Computed values

Na2HgPb (space group Cmcm), r2SCAN structure, axes c < b < a; HSE06 + Boltzmann transport with a constant mean free path (remark: the same calculation in r2SCAN missed its lab check; so anisotropic that a polycrystal's value can lie far from the mean); 295 K Hall concentration (unsigned, from the mean Hall coefficient) 0.101 ×10²² cm⁻³; μ$_H$/λ at 295 K (mean free path λ in nm) 10.3 cm²/Vs
gas-phase electron-impact dissociative ionization e + Pt(OAc)$_2$ → Pt(OAc)⁺ + OAc + 2e; B2GP-PLYP-D3(BJ)//ωB97X-D3(BJ) (remark: not checked against measurements); thermodynamic threshold energy at 0 K 12.82 eV
reaction SiH2SiH2* → 2 SiH2* on Ni-terminated δ-Ni2Si(100) (axes b < a < c); rev-vdW-DF2 (remark: this method missed its lab check); activation energy (E$_a$) relative to the adsorbed reactant state 0.53 eV
bixbyite indium sesquioxide, aluminum interstitial defect; r²SCAN with HSE06 band edges (remark: a further charge may be stable; a lower state may be missing); most positive stable charge 3 e; minimum stable charge state 0.00 e
elementary step AlHF* + * → AlF* + H* on RuAl(100) with Al termination; RPBE//rev-vdW-DF2 (remark: this method puts whole depositions too far uphill); reaction energy with each species adsorbed separately 0.53 eV
Ti adatom on freestanding h-BN (monolayer) with a Stone-Wales bond-rotation defect, adsorption geometry, approach from the underside; r²SCAN+rVV10 (remark: this method missed its lab check; the atom heals the defect); Δz from the sheet mid-plane (positive upward) -1.70 angstrom
the reaction SiH2I2* → SiH2I* + I* on Si-terminated MnP-type RhSi(011) (axes b < a < c); RPBE//rev-vdW-DF2 (remark: it probably has a faster way to split); apparent activation barrier, referenced to the gas-phase reactant 0.92 eV
bare TiN(100) surface, inhibitor layer of butanethiol (bound by BuSH → C4H9S* + ½ H2), cell footprint 1.78 nm²; r²SCAN+rVV10 (remark: this method missed its lab check on layers' densities and losses; its electronic state is in doubt); stepwise reaction energy per added molecule for a coverage increase from 3.9 to 4.5 molecules/nm² -1.50 eV; stepwise reaction energy per added molecule for a coverage increase from 4.5 to 5 molecules/nm² -1.35 eV; stepwise reaction energy per added molecule for a coverage increase from 5 to 5.6 molecules/nm² -0.97 eV; stepwise reaction energy per added molecule for a coverage increase from 5.6 to 6.2 molecules/nm² -0.10 eV